HSE06 predicts that a vacancy of Hf next to a vacancy of O in monoclinic HfO2 (P21/c) (in its lowest form at each charge) (remark: the supercell may bias an open shell's anisotropy; not checked against measurements) has a lowest principal value of the elastic dipole (positive if it expands the crystal) (charge -3, Fermi level at the valence band top) of 2.0 eV, a middle principal value of the elastic dipole (positive if it expands the crystal) (charge -3, Fermi level at the valence band top) of 3.1 eV and a highest principal value of the elastic dipole (positive if it expands the crystal) (charge -3, Fermi level at the valence band top) of 16.2 eV.
PBEsol gives Cr at an interstitial site in 4H-silicon carbide (P63mc, hexagonal) (in the lowest-energy configuration along its migration path) (remark: the supercell may bias an open shell's anisotropy; not checked against measurements) a lowest principal value of the elastic dipole (positive if it expands the crystal) (charge 0) of 0.7 eV, a middle principal value of the elastic dipole (positive if it expands the crystal) (charge 0) of 13.8 eV and a highest principal value of the elastic dipole (positive if it expands the crystal) (charge 0) of 13.8 eV.